Simulation summary

| Compound | System | Method | Aluminum-27 nuclear quadrupole coupling eQV_zz/h [MHz] | Spin density integrated over the atom's Voronoi cell [electrons] |
|---|---|---|---|---|
| AlN (aluminum nitride) | Li_Al-Zn_Al complex, charge -1, spin 1, about Cs symmetry, nucleus: Al with 4 N at 1.86 to 1.91 Å, 4.63 Å from the atom with the most spin, mean of 4 alike | r²SCAN on HSE06 geometries | 4.52 | -0.003 |